DFT results

Compound  Space group  Method  Result
ZrTa3C4  I4/mmm  GAM  cell volume per atom 11 A^3/atom
InSbO2  P63/mmc  HSE  minimum optical phonon frequency ω_min at the Γ point (imaginary modes negative) 43.40 cm^-1